DFT results

We ran PBEsol on Ge substituting for Pt (site 1 of 2) in Pt3Al (I4/mcm) (1 in 24) and found that its near-Fermi-level density of states (DOS, window half-width ≈ 0.4 eV) is 0.448 states/eV per atom. We ran mBEEF on Mg12AuIn3 (P4/mmm) and found that its near-Fermi-level density of states (DOS, window half-width ≈ 0.4 eV) is 0.414 states/eV per atom. When Hf3CoNi2Al3 (P-62m) is calculated with r2SCAN, the near-Fermi-level density of states (DOS, window half-width ≈ 0.4 eV) is 0.583 states/eV per atom. When Sn substituting for Al (12-fold site) in IrCuAl2 (Cmme) (1 in 24) is calculated with r2SCAN+SOC, the near-Fermi-level density of states (DOS, window half-width ≈ 0.4 eV) is 0.138 states/eV per atom.